First-principles data

According to r2SCAN meta-GGA, TiMo3C4 [P-3m1] has a formation enthalpy of -0.27 eV atom⁻¹.
According to r2SCAN meta-GGA, a neutral vacancy on the S sublattice (VS) in cubic magnesium cobalt sulfide (MgCo2S4) [Fd-3m, cubic] (in the sulfur-rich limit) has an energy of formation of 2.75 eV.
At the r2SCAN meta-GGA level, a monoclinic BrILu2STe(001) slab [P21/m, monoclinic] shows an ionization energy of 5.81 eV.
At the r2SCAN meta-GGA level, tetragonal zirconium cobalt silicide (ZrCo2Si2) [P4/nmm, tetragonal] shows a formation enthalpy of -0.69 eV atom⁻¹.
According to r2SCAN meta-GGA, cubic indium nitride (In3N) [Pm-3m, cubic] has a formation enthalpy of 0.79 eV atom⁻¹.
According to r2SCAN meta-GGA, tetragonal lead copper oxide (PbCu2O4) [I41/a, tetragonal] has a volume per atom of 11.9 Å³ per atom.
According to r²SCAN+rVV10, the (001) face of monoclinic lead tantalum oxide (Pb2Ta2O7) [C2, monoclinic] has an ionization energy of 5.01 eV.
According to r²SCAN+rVV10, a rhombohedral S7Sn8Te(11-20) slab [R3, rhombohedral] has an E_surf of 0.37 J/m2.